DFT results

optB88-vdW predicts that hexagonal lanthana has a polycrystalline shear modulus G of 42.2 GPa, a Young's modulus of a randomly oriented polycrystal of 113 GPa, an isotropic transverse contraction ratio of 0.342, an elastic constant C11 of 206 GPa, an elastic constant C12 of 124 GPa and an elastic constant C13 of 83.1 GPa.
LAK predicts that Mn5Si3O12 garnet has a calculated band gap of 1.02 eV.
DFT-r2SCAN predicts that Bi2Hg3S2Cl8 [C2/m, monoclinic] has a heat of formation of -0.88 eV per atom.
HSE06+D3 predicts that YAu3 [Pmmn, orthorhombic] has a unit cell dimension a of 4.920 Å, a b-axis lattice constant of 6.042 Å and a unit cell dimension c of 5.043 Å.